Simulation summary

Task: estimate the r2SCAN meta-GGA result for a dilute O solute in Ta4WC4 (I4/m).
Answer: C-site substitutional solution enthalpy of O -1.84 eV, heat of solution of oxygen on the carbon sublattice at the solubility limit 2.08 eV and volume change per O atom substituting for C 0.0 Å³

Q: What does r2SCAN meta-GGA give for a dilute O solute in TaMo2C3 (P63/mmc)?
A: The C-site substitutional solution enthalpy of O is -1.65 eV, the heat of solution of oxygen on the carbon sublattice at the solubility limit is 2.21 eV and the volume change per O atom substituting for C is 0.8 Å³.

Q: What does r2SCAN meta-GGA give for an isolated O impurity in Nb₅MoC₆ (Pmma)?
A: The C-site substitutional solution enthalpy of O is -2.95 eV, the heat of solution of oxygen on the carbon sublattice at the solubility limit is 0.59 eV and the volume change per O atom substituting for C is 0.7 Å³.

Q: What does r2SCAN meta-GGA give for a dilute O solute in Sc3Hf2TiC4 (P-3m1)?
A: The C-site substitutional solution enthalpy of O is -6.89 eV, the heat of solution of oxygen on the carbon sublattice at the solubility limit is -0.04 eV and the volume change per O atom substituting for C is -3.7 Å³.